Computed values

compound & space group & case & functional & remark & result \\
\hline
β-nickel monoaluminide & - & Mg substituting for Ni (Mg_{Ni}) & RPBE & not checked against measurements & isotropic principal value of the elastic dipole (positive if it expands the crystal) 9.2 eV \\
Si (silicon) & - & substitutional Re impurity (Re_{Si}), in its lowest form at each charge & HSE06 & - & isotropic principal value of the elastic dipole (positive if it expands the crystal) (charge -1, Fermi level at the valence band top) 0.4 eV \\
Ag (silver) & - & substitutional Nb impurity (Nb_{Ag}) & r2SCAN & the same calculation in PBEsol missed its lab check & isotropic principal value of the elastic dipole (positive if it expands the crystal) 1.4 eV \\
Au & Fm-3m & Mn on Au's site & PBEsol & this method missed its lab check & isotropic principal value of the elastic dipole (positive if it expands the crystal) -2.5 eV \\
bcc tantalum & - & vacancy (Vac_{Ta}) & r2SCAN & the same calculation in PBEsol missed its lab check & isotropic principal value of the elastic dipole (positive if it expands the crystal) -10.2 eV \\
Mo & Im-3m & vacancy of Mo & RPBE & the same calculation in PBEsol missed its lab check & isotropic principal value of the elastic dipole (positive if it expands the crystal) -9.2 eV \\
zinc-blende GaP & F-43m & Ge on P's site, in its lowest form at each charge & r2SCAN & not checked against measurements & isotropic principal value of the elastic dipole (positive if it expands the crystal) (charge -1, Fermi level at the valence band top) 3.0 eV \\
zinc-blende Si0.5Ge0.5 & F-43m & B substituting for Si (B_{Si}), an ordered alloy, in its lowest form at each charge & HSE06 & the same atoms are lower as another defect; not checked against measurements & isotropic principal value of the elastic dipole (positive if it expands the crystal) (charge -1, Fermi level at the valence band top) -9.4 eV \\
Ir (iridium) & - & substitutional Ag impurity (Ag_{Ir}) & RPBE & the same calculation in PBEsol missed its lab check & isotropic principal value of the elastic dipole (positive if it expands the crystal) 5.5 eV \\
TiN (titanium nitride) & - & C substituting for N (C_{N}) & RPBE & not checked against measurements & isotropic principal value of the elastic dipole (positive if it expands the crystal) 1.9 eV \\
L12 scandium trialuminide & - & Zr substituting for Sc (Zr_{Sc}) & r2SCAN & not checked against measurements & isotropic principal value of the elastic dipole (positive if it expands the crystal) -0.2 eV \\
B2 ruthenium aluminide & Pm-3m & Nb substituting for Al (Nb_{Al}) & RPBE & not checked against measurements & isotropic principal value of the elastic dipole (positive if it expands the crystal) 6.1 eV \\
3C-SiC & F-43m & interstitial Mn, in the lowest form on its migration path & HSE06 & not checked against measurements & isotropic principal value of the elastic dipole (positive if it expands the crystal) (charge +2, Fermi level at the valence band top) 18.1 eV \\
MgO (magnesium oxide) & - & Os substituting for Mg (Os_{Mg}), in its lowest form at each charge & r2SCAN & not checked against measurements & isotropic principal value of the elastic dipole (positive if it expands the crystal) (charge 0) 2.3 eV \\
Al (aluminum) & - & substitutional Ge impurity (Ge_{Al}) & r2SCAN & the same calculation in PBEsol missed its lab check & isotropic principal value of the elastic dipole (positive if it expands the crystal) 1.0 eV \\
CaF2-type nickel disilicide & - & P substituting for Si (P_{Si}) & r2SCAN & not checked against measurements & isotropic principal value of the elastic dipole (positive if it expands the crystal) 1.8 eV \\
diamond (carbon) & - & substitutional Os impurity (Os_{C}), in its lowest form at each charge & r2SCAN & - & isotropic principal value of the elastic dipole (positive if it expands the crystal) (charge 0) 39.6 eV \\
Ge (germanium) & - & substitutional In impurity (In_{Ge}), in its lowest form at each charge & DD-r2SCAN & - & isotropic principal value of the elastic dipole (positive if it expands the crystal) (charge -1, Fermi level at the valence band top) 5.2 eV \\
rock-salt zirconium nitride & - & interstitial He (He_{i}), in the lowest form on its migration path & RPBE & not checked against measurements & isotropic principal value of the elastic dipole (positive if it expands the crystal) 8.5 eV \\
Nb (niobium) & - & substitutional Si impurity (Si_{Nb}) & RPBE & the same calculation in PBEsol missed its lab check & isotropic principal value of the elastic dipole (positive if it expands the crystal) -6.0 eV \\
Rh (rhodium) & - & substitutional Ru impurity (Ru_{Rh}) & PBEsol & this method missed its lab check & isotropic principal value of the elastic dipole (positive if it expands the crystal) -0.4 eV \\
fluorite-type cobalt disilicide & Fm-3m & Ge substituting for Si (Ge_{Si}) & r2SCAN & not checked against measurements & isotropic principal value of the elastic dipole (positive if it expands the crystal) 3.4 eV \\
bcc iron & - & substitutional Mn impurity (Mn_{Fe}) & PBEsol & the same calculation in RPBE missed its lab check & isotropic principal value of the elastic dipole (positive if it expands the crystal) -0.3 eV \\
cubic BAs & F-43m & As on B's site, in its lowest form at each charge & DD-r2SCAN & not checked against measurements & isotropic principal value of the elastic dipole (positive if it expands the crystal) (charge 0) 16.3 eV \\
fcc cobalt & - & substitutional Ru impurity (Ru_{Co}) & PBEsol & the same calculation in RPBE missed its lab check & isotropic principal value of the elastic dipole (positive if it expands the crystal) 6.2 eV \\
rock-salt titanium carbide & Fm-3m & Si substituting for Ti (Si_{Ti}) & r2SCAN & not checked against measurements & isotropic principal value of the elastic dipole (positive if it expands the crystal) -5.2 eV \\
InP (indium phosphide) & - & Na substituting for In (Na_{In}), in its lowest form at each charge & HSE06 & - & isotropic principal value of the elastic dipole (positive if it expands the crystal) (charge -2, Fermi level at the valence band top) 3.2 eV \\
AlAs (aluminum arsenide) & - & As-on-Al antisite defect (As_{Al}), in its lowest form at each charge & r2SCAN & not checked against measurements & isotropic principal value of the elastic dipole (positive if it expands the crystal) (charge 0) 4.3 eV \\
Cu (copper) & - & substitutional Zr impurity (Zr_{Cu}) & r2SCAN & the same calculation in PBEsol missed its lab check & isotropic principal value of the elastic dipole (positive if it expands the crystal) 12.1 eV \\